Task: estimate the r²SCAN+rVV10 result for interstitial Al in zinc-blende CdTe (F-43m) (remark: the guest may have taken a host atom's site).
Answer: shortest Al–Te separation, defect charge +2 2.65 angstrom and shortest Al–Cd separation, defect charge +1 2.62 angstrom